Computed values

C15 CaPt$_{2}$, (211) surface
functional: r2SCAN
surface energy: 1.46 J/m²

TlHgSe (C2/m), (11-1) surface
functional: r2SCAN
surface energy: 0.21 J/m²

PdZr$_{15}$O$_{32}$ (#1), ($\bar{1}$13) surface
functional: r2SCAN
remark: may be polar
surface energy: 1.25 J/m²

Pb$_{5}$Bi$_{4}$ (#12), (31$\bar{1}$) surface
functional: r2SCAN+rVV10
surface energy: 0.44 J/m²